DFT results

According to SevenNet-0+D3(BJ) (machine-learned potential), Ba1 O5 Si1 Sr2 (Fmmm) (remark: doubtful: the cell and its end members may not have kept one structure) has a mixing enthalpy with respect to I4/mcm Ba3SiO5 and I4/mcm Sr3SiO5 of 48.82 meV per atom.
According to evGW0@r2SCAN, O6 Se1 Te1 (R-3) (+1.2% strain applied along the [0001] axis) has a calculated E_g of 2.86 eV.
At the LDA level, fluorite-type AuIn2 (+1% biaxial (110) strain at constant perpendicular cell length) (remark: without LO-TO splitting) shows a highest Γ-point phonon frequency of 133 cm-1.
According to HISS+SOC, Ca1 Cl2 O4 Sb2 Sr1 (Amm2) has an electron effective mass m* of 0.71 m0.
According to r²SCAN, the Ti-Sn compound Ti3Sn (I4/mmm) (remark: doubtful) has a Drude plasma energy ħω_p along the c axis of 2.930 eV and a ρ_0λ along c of 13.47 10⁻¹⁶ Ω m².
According to r²SCAN, orthorhombic NiGe (Pnma) (-3% biaxial (001) strain at constant perpendicular cell length) has an average nearest-neighbor distance of 2.289 angstrom, a distance from nickel to the closest atom in its first coordination shell of 2.289 angstrom and a largest Ni–ligand distance in the first coordination shell of 2.796 angstrom.
According to PET-OMat-S (machine-learned potential), Fe5In (P-3m1) (remark: without LO-TO splitting) has a highest Γ-point phonon frequency of 280 cm-1.
According to HSE06, stannite Cu2CdSnS4 (I-42m) (at 6 gigapascals) has a volume per atom of 20.0 Å3/atom.
At the PBEsol level, BaSr2Zr3O9 (barium strontium zirconium oxide) (P4/mmm) (remark: doubtful) shows a direction-averaged hole mass m_h (harmonic mean) of 1.301 m0.
At the BEEF-vdW level, inverse Heusler Mn2RuSn (biaxial ε_∥ = -1%, (111) plane) shows a total magnetic moment per atom of 1.82 μB/atom.
At the r²SCAN level, Cd4 Se1 Te4 Zn1 (R3m) (remark: without LO-TO splitting) shows a highest Γ-point phonon frequency of 190 cm-1.
At the LDA level, LiBeAs (P63mc) shows an electron effective mass m* of 0.34 m0.
According to r2SCAN+D3(BJ)-ATM, Cu1 La2 Li1 O2 Se2 (P-4m2) has a formation energy from the elements of -2.49 eV atom⁻¹.
According to r2SCAN+D4, Be2HgZnS4 (beryllium mercury zinc sulfide) (P3m1) (remark: doubtful: it includes the strain energy of another functional's geometry) has a formation energy from the elements of -0.85 eV atom⁻¹.
At the LDA level, hcp Ti shows a DOS near E_F (about ±0.4 eV) of 1.294 states/eV per atom.
According to r²SCAN, Au4 Cs2 K1 Rb1 Se4 (Imm2) ([100] axis strained by +2%, remaining dimensions unchanged) has a strain-induced change in total energy of 1.475 meV per atom and a uniaxial stress (tension positive) of 0.661 GPa.